DFT results

Within HISS, Au3Ag2BiIn2 (Fmmm) (remark: doubtful: the cell and its end members may not have kept one structure) is found to have an energy of mixing from Au3Ag3In2 and Au3Bi3In2 in the Pmmm structure of 31.44 meV/atom.